orthorhombic CaAgAu₃P₂ [Amm2, no. 38] | r2SCAN meta-GGA (remark: doubtful: the cell and its end members may not have kept one structure) | formation energy referenced to the P42/mnm phases of CaAg₄P₂ and CaAu₄P₂ -20.60 meV atom⁻¹
monoclinic Ca₂Ag₃Au₅P₄ [Pm, no. 6] | PET-MAD-S 1.6 (machine-learned potential) (remark: doubtful: the cell and its end members may not have kept one structure) | formation energy referenced to the P42/mnm phases of CaAg₄P₂ and CaAu₄P₂ -11.36 meV atom⁻¹